Compound, System, Theory, Result
first transition state in the aqueous cleavage of the Si-O bond of Si(CH3)2-O in the ring Si(CH3)2O(SiH2O) (a cluster model of a low-k organosilicate) by H3PO4, "3 further explicit waters, etchant at 1 mol/L, associative path; at this point: Si-O forms", ωB97M-V/SMD//B3LYP-D4, Si-O WBO (bond to leaving group) 0.62; IAO partial charge of the central Si 1.66 e; IAO atomic charge on the departing O atom -0.98 e; Wiberg index of the developing Si···O bond 0.17
third transition state in the aqueous cleavage of the Si-O bond of SiF3-OSi(OH)3 (a cluster model of SiO2) by water (helped by F⁻), "3 further explicit waters, etchant at 1 mol/L, associative path; at this point: H transfer", ωB97M-V/SMD//B3LYP-D4, Si-O WBO (bond to leaving group) 0.44; IAO partial charge of the central Si 1.95 e; IAO atomic charge on the departing O atom -0.92 e
the third transition state in the aqueous cleavage of the Si-O bond of Si(CH3)2(OH)-OH (a cluster model of a low-k organosilicate) by water, "3 further explicit waters, in pure water, associative path; at this point: H transfer", ωB97M-V/SMD//B3LYP-D4, Si-O WBO (bond to leaving group) 0.50; IAO partial charge of the central Si 1.67 e; IAO atomic charge on the departing O atom -0.90 e
the first transition state in the aqueous cleavage of the Si-O bond of Si(CH3)F2-OSiH3 (a cluster model of a low-k organosilicate) by water, "3 further explicit waters, in pure water, associative path; at this point: Si-O forms", ωB97M-V/SMD//B3LYP-D4, Si-O WBO (bond to leaving group) 0.73; IAO partial charge of the central Si 1.90 e; IAO atomic charge on the departing O atom -1.01 e; Wiberg index of the developing Si···O bond 0.20
the intermediate in the aqueous cleavage of the Si-O bond of SiH2(GeH3)-OH (a cluster model of SiGe) by HF with H3O⁺, "3 further explicit waters, etchant at 1 mol/L, its parts already together, associative path; at this point: adduct", ωB97M-V/SMD//B3LYP-D4, Si-O WBO (bond to leaving group) 0.20; IAO partial charge of the central Si 0.94 e; IAO atomic charge on the departing O atom -0.75 e; Si-F Wiberg bond order (new bond) 0.52
the second transition state in the aqueous cleavage of the Si-O bond of Si(OH)2F-OSiH3 (a cluster model of SiO2) by HF, "1 further explicit water, etchant at 1 mol/L, associative path; at this point: 2 H transfers", ωB97M-V/SMD//B3LYP-D4, Si-O WBO (bond to leaving group) 0.55; IAO partial charge of the central Si 1.97 e; IAO atomic charge on the departing O atom -1.03 e
first intermediate in the aqueous cleavage of the Si-O bond of Si(OH)3-OB(OH)3⁻ (a cluster model of borosilicate glass) by water (helped by NH3), "3 further explicit waters, etchant at 1 mol/L, associative path; at this point: adduct", ωB97M-V/SMD//B3LYP-D4, Si-O WBO (bond to leaving group) 0.54; IAO partial charge of the central Si 1.85 e; IAO atomic charge on the departing O atom -0.89 e
first transition state in the aqueous cleavage of the Si-O bond of Si(OH)3-OB(OH)3⁻ (a cluster model of borosilicate glass) by HF with H3PO4, "3 further explicit waters, etchant at 1 mol/L, its parts already together, associative path; at this point: Si-F forms", ωB97M-V/SMD//B3LYP-D4, Si-O WBO (bond to leaving group) 0.75; IAO partial charge of the central Si 1.90 e; IAO atomic charge on the departing O atom -0.89 e; Wiberg index of the developing Si···F bond 0.23
first transition state for Si-O bond cleavage by F⁻ in the SiO2 cluster model Si(OH)2F-OSi(OH)3 in water, "2 further explicit waters, etchant at 1 mol/L, associative path; at this point: Si-F forms", ωB97M-V/SMD//B3LYP-D4, Si-O WBO (bond to leaving group) 0.71; IAO partial charge of the central Si 1.98 e; IAO atomic charge on the departing O atom -1.02 e; Wiberg index of the developing Si···F bond 0.19
second transition state in the aqueous acid hydrolysis of the Si-O bond of SiF3-OSi(OH)3 (a cluster model of SiO2) by H3O⁺, "6 further explicit waters, etchant at 1 mol/L, associative path; at this point: H transfer", ωB97M-V/SMD//B3LYP-D4, Si-O WBO (bond to leaving group) 0.41; IAO partial charge of the central Si 2.02 e; IAO atomic charge on the departing O atom -0.91 e
the first transition state in the aqueous cleavage of the Si-O bond of Si(OSiH3)(OH)F-OSiH3 (a cluster model of SiO2) by HF2⁻ with NH4⁺, "3 further explicit waters, etchant at 1 mol/L, its parts already together, associative path; at this point: Si-F forms", ωB97M-V/SMD//B3LYP-D4, Si-O WBO (bond to leaving group) 0.72; IAO partial charge of the central Si 1.96 e; IAO atomic charge on the departing O atom -1.01 e; Wiberg index of the developing Si···F bond 0.22
the first intermediate in the aqueous cleavage of the Si-O bond of Si(OH)3-OSi(OH)3 (a cluster model of SiO2) by HF, "4 further explicit waters, etchant at 1 mol/L, associative path; at this point: adduct", ωB97M-V/SMD//B3LYP-D4, Si-O WBO (bond to leaving group) 0.65; IAO partial charge of the central Si 1.92 e; IAO atomic charge on the departing O atom -1.03 e; Si-F Wiberg bond order (new bond) 0.46
second transition state in the aqueous cleavage of the Si-O bond of Si(OH)F2-OH by HF with HCl, "3 further explicit waters, etchant at 1 mol/L, its parts already together, associative path; at this point: H transfer", ωB97M-V/SMD//B3LYP-D4, Si-O WBO (bond to leaving group) 0.55; IAO partial charge of the central Si 2.04 e; IAO atomic charge on the departing O atom -0.74 e
third intermediate in the aqueous cleavage of the Si-O bond of Si(NH2)3-OSiH3 (a cluster model of silicon oxynitride) by HF with HCl, "3 further explicit waters, etchant at 1 mol/L, its parts already together, associative path; at this point: adduct", ωB97M-V/SMD//B3LYP-D4, Si-O WBO (bond to leaving group) 0.57; IAO partial charge of the central Si 1.79 e; IAO atomic charge on the departing O atom -1.04 e; Si-F Wiberg bond order (new bond) 0.48
second transition state in the aqueous cleavage of the Si-O bond of Si(OSiH3)2(O⁻)-OSiH3 (a cluster model of SiO2 in an alkali) by HF, "3 further explicit waters, etchant at 1 mol/L, associative path; at this point: Si-O breaks", ωB97M-V/SMD//B3LYP-D4, Si-O WBO (bond to leaving group) 0.17; IAO partial charge of the central Si 1.95 e; IAO atomic charge on the departing O atom -1.03 e
second transition state in the aqueous cleavage of the Si-O bond of Si(OSiH3)(OH)F-OSiH3 (a cluster model of SiO2) by HO2⁻ (keeping its O-O bond), "3 further explicit waters, etchant at 1 mol/L, associative path; at this point: Si-O breaks", ωB97M-V/SMD//B3LYP-D4, Si-O WBO (bond to leaving group) 0.16; IAO partial charge of the central Si 1.94 e; IAO atomic charge on the departing O atom -1.02 e